Q: What does ωB97M(2) with measured sublimation enthalpies and rev-vdW-DF2's formation energy of the solid give for the reaction W((CH3)3CN)2(N(CH3)2)2(g) + Si2H6(g) → WSi2(s) + 2 CH3C(CH2)CH3(g) + 2 CH3NCH2(g) + 2 H2(g) + 2 NH3(g) (remark: the same calculation in ωB97M-V missed its lab check)?
A: The ΔHr at 298 K is 1.25 eV.